Calculated properties

We ran r2SCAN on r2SCAN+rVV10 geometries on a free-standing rutile (P42/mnm) SnO2(110) slab with 6 cation layers (2×1, bare film, 2 substitutional N on O sites and 1 O vacancy in each 43 Å² cell, dopants in the surface-most cation layer) (remark: the same calculation in r2SCAN+rVV10 missed its lab check) and found that its segregation energy E_seg relative to the slab center (negative = favorable) is -1.226 eV per N. When a free-standing rutile (P42/mnm) TiO2(110) slab with 6 cation layers (2×1 cell, bare, doped with 1 N for O and 1 F for O per 38 Å² cell, dopants in the outermost cation layer) is calculated with PBEsol on r2SCAN+rVV10 geometries (remark: the same calculation in r2SCAN+rVV10 missed its lab check), the segregation energy E_seg relative to the slab center (negative = favorable) is -0.399 eV per N.